First-principles data

[DFT (PBEsol)] CdS5SeZn5 (space group P2, No. 3): reciprocal of the direction-averaged inverse hole effective mass = 0.326 m0, G_Hill = 29.84 GPa, isotropic Young's modulus in the Voigt–Reuss–Hill (VRH) scheme = 78.77 GPa, ω_max(Γ) of the simulation cell = 322.3 cm^-1, excess enthalpy over a mechanical mixture of C222 Zn6S5Se and C222 Cd6S5Se = 8.512 meV per atom, VRH Poisson's ratio = 0.320
[BLYP+D3] O6SbSr2Tl (space group R-3, No. 148), neutral point defect V_O, 30-atom cell: calculated largest eigenvalue gap in the neighborhood of the Fermi level = 0.350 eV, calculated gap between the highest occupied and lowest unoccupied levels = 0.350 eV
[DFT (PBEsol)] InMg2Ru (space group Cmcm, No. 63): volume = 19.1 A^3/atom
[DFT (PBEsol)] BaP2Pd2Sr (space group P-3m1, No. 164) (remark: without LO-TO splitting): highest Γ-point phonon frequency = 298 cm^-1
[AM05] BCo6Sc2 (space group Fm-3m, No. 225), neutral point defect Co_Sc, 36-atom cell: density of states within about 0.4 eV of the Fermi energy = 1.168 states/eV per atom, spin polarisation near the Fermi level = -48.69 %, net spin magnetization integrated over the cell = 21.53 μ_B, maximum atom-resolved spin moment = 1.854 μ_B
[DFT (PBEsol)] PScSr (space group P4/nmm, No. 129), point defect B_P, 1 in 8: energy of substitution = 3.14 eV
[HISS] Fr2TaOCl5 (space group I4mm): CBM effective mass = 1.84 m0
[r2SCAN meta-GGA] Co2GaHf2InIr2 (space group P-4m2, No. 115): density of states within about 0.4 eV of the Fermi energy = 0.300 states/eV per atom, spin polarisation near the Fermi level = 71.33 %, maximum atom-resolved spin moment = 1.329 μ_B
[r²SCAN+SOC] BBa2Ge2Ir2 (space group C2/m, No. 12), neutral point defect B_Ir, 28-atom cell: density of states within about 0.4 eV of the Fermi energy = 0.309 states/eV per atom
[HSE06 hybrid DFT] Y4Os2Ni2SiGe7 (space group Cm) (remark: doubtful: this method may have relaxed the cell to another structure than the given one): volume = 18.3 A^3/atom
[TM] PtZnIn (space group F-43m): density of states within about 0.2 eV of the Fermi energy = 0.403 states/eV per atom, average vF = 10.24 10⁵ m/s
[r²SCAN+SOC] Ag6Al5 (space group Cm, No. 8), point defect Pb_Al (next to 4 Ag and 8 Al), 1 in 15 (remark: doubtful: it includes the strain energy of another functional's geometry): energy of substitution = 1.33 eV